* SnCdTe2 (space group P-4m2): HSE06@PBE calculated smallest direct gap 1.136 eV
* WRuN (space group P4/nmm): DFT (LDA) volume 11 Å³ per atom
* Zr2NbCN2 (space group P3m1): PET-OMAD-S (machine-learned potential) volume 12 Å³ per atom
* AlB2-type NbB2 (space group P6/mmm): PET-OMAD-S (machine-learned potential) volume 9 Å³ per atom